Computed values

With PBEsol, we obtain for W3MoO12 [P4] (-1% uniaxial strain along [001]) an average strain perpendicular to the loading direction of 0.192 %. Calculations on CuP2BiSe6 [P-31c] (-0.75% uniaxial strain along [11-20]) with PBE+D3(BJ) yield an average strain perpendicular to the loading direction of 0.278 %. Calculations on SnPbLi2 [P4/mmm] (-3% uniaxial strain along [110]) with PBE yield an average strain perpendicular to the loading direction of 1.007 %. With PBEsol, we obtain for Sc2Fe17C3 [R-3m] (+2.4% uniaxial strain along [0001]) an average strain perpendicular to the loading direction of -0.466 %. With PBE, we obtain for SnMgSeTe [P4/mmm] (-1.5% uniaxial strain along [110]) an average strain perpendicular to the loading direction of 0.242 %. Calculations on PbSi4C5 [R3m] (+0.5% uniaxial strain along [0001]) with PBE yield an average strain perpendicular to the loading direction of -0.064 %. Calculations on hexagonal Cu5Gd (+2% uniaxial strain along [11-20]) with PBEsol yield an average strain perpendicular to the loading direction of -0.623 %. Calculations on AlGa2InAs4 [R3m] (-1% uniaxial strain along [0001]) with PBE yield an average strain perpendicular to the loading direction of 0.206 %. Calculations on CuMnSb [I-4m2] (+1% uniaxial strain along [110]) with PBEsol yield an average strain perpendicular to the loading direction of -0.398 %. Calculations on CrAgSSe [R3m] (+0.5% uniaxial strain along [0001]) with PBEsol yield an average strain perpendicular to the loading direction of -0.224 %. Calculations on Al2Ga3Sb5 [R3m] (+3% uniaxial strain along [1-100]) with PBEsol yield an average strain perpendicular to the loading direction of -0.691 %. Calculations on Zn2SSe [P3m1] (+2% uniaxial strain along [11-20]) with PBE yield an average strain perpendicular to the loading direction of -0.570 %. Calculations on Ge5Si3 [P3m1] (-1.6% uniaxial strain along [11-20]) with PBEsol yield an average strain perpendicular to the loading direction of 0.327 %. Calculations on MnFe2PdNi8 [P4mm] (+1.5% uniaxial strain along [001]) with PBE yield an average strain perpendicular to the loading direction of -0.527 %. Calculations on Ti3VO8 [P-4m2] (-3% uniaxial strain along [001]) with PBE yield an average strain perpendicular to the loading direction of 0.836 %. Calculations on Ge3Si3N8 [P-6] (-2% uniaxial strain along [0001]) with PBE yield an average strain perpendicular to the loading direction of 0.389 %.